DFT results

Vashishta (force field) gives beta-tridymite SiO2 (space group No. 194) (under biaxial strain of +2.4% in the (0001) plane, other dimensions fixed) an energy relative to the unstrained structure of 6.095 meV per atom and a mean in-plane stress (negative in compression) of 2.229 GPa.
SevenNet-l3i5 (machine-learned potential) predicts that In2GaAlO6 (space group R3) (-1.2% biaxial strain in the (0001) plane) has an energy relative to the unstrained structure of 3.929 meV per atom and a mean in-plane stress (negative in compression) of -4.718 GPa.
r2SCAN meta-GGA predicts that PtPdNi2Ge4 (space group Pm) (-2% biaxial strain in the (001) plane) has an energy relative to the unstrained structure of 9.375 meV per atom and a mean in-plane stress (negative in compression) of -4.871 GPa.
optB88-vdW gives YGe2InTe5 (space group No. 156) ((0001) plane strained biaxially by -2%) an energy relative to the unstrained structure of 5.982 meV per atom and a mean in-plane stress (negative in compression) of -1.600 GPa.
rigid-ion Morse (force field) predicts that Mg2Zn3O5 (space group R-3m) (+2% uniaxial strain along [11-20]) has an energy relative to the unstrained structure of 3.016 meV per atom and a uniaxial stress σ (positive in tension) of 5.149 GPa.
rigid-ion Morse (force field) predicts that rhombohedral BaTiO3 (space group R3m) (+1% biaxial strain in the (0001) plane) (remark: doubtful) has an energy relative to the unstrained structure of 2.937 meV per atom and a mean in-plane stress (negative in compression) of 3.609 GPa.
MACE-MPA-0 (machine-learned potential) predicts that TiOHCl (space group Pmm2) (+1.6% biaxial strain in the (001) plane) has an energy relative to the unstrained structure of 2.339 meV per atom and a mean in-plane stress (negative in compression) of 1.735 GPa.
DFT-LDA gives WMoS4 (space group P-6m2) (+2% biaxial strain in the (0001) plane) an energy relative to the unstrained structure of 12.28 meV per atom and a mean in-plane stress (negative in compression) of 5.752 GPa.
GFN1-xTB (tight binding) gives ordered Si0.5Ge0.25Sn0.25 (space group No. 156) (+0.8% strain applied along the [11-20] axis) an energy relative to the unstrained structure of 0.332 meV per atom and a uniaxial stress σ (positive in tension) of 0.575 GPa.
PET-OMat-S (machine-learned potential) gives MnP-type FeAs ((001) plane strained biaxially by +3%) an energy relative to the unstrained structure of 16.96 meV per atom and a mean in-plane stress (negative in compression) of 6.182 GPa.
MACE-MPA-0 (machine-learned potential) predicts that Sn3Bi2 (space group Pn-3m) (+1.5% uniaxial strain along [111]) has an energy relative to the unstrained structure of -0.057 meV per atom and a uniaxial stress σ (positive in tension) of -0.036 GPa.
PET-OMat-S (machine-learned potential) predicts that CuCo2AlO4 (space group No. 12) ((001) plane strained biaxially by +2%) has an energy relative to the unstrained structure of 8.671 meV per atom and a mean in-plane stress (negative in compression) of 6.683 GPa.
PET-OMat-S+D3(BJ) (machine-learned potential) gives TiSn2SSe5 (space group P3m1) (+3% uniaxial strain along [11-20]) an energy relative to the unstrained structure of 5.661 meV per atom and a uniaxial stress σ (positive in tension) of 2.479 GPa.
PBE+D3(BJ) gives WMoSe2Te2 (space group No. 187) ((0001) plane strained biaxially by +1%) an energy relative to the unstrained structure of 2.459 meV per atom and a mean in-plane stress (negative in compression) of 1.848 GPa.
WC gives Mg2CdZnO4 (space group P4/mmm) (-1% biaxial strain in the (100) plane) an energy relative to the unstrained structure of 1.892 meV per atom and a mean in-plane stress (negative in compression) of -2.794 GPa.
DFT (PBEsol) gives Nb2WMo2 (space group No. 166) ((0001) plane strained biaxially by -2%) (remark: doubtful) an energy relative to the unstrained structure of 14.54 meV per atom.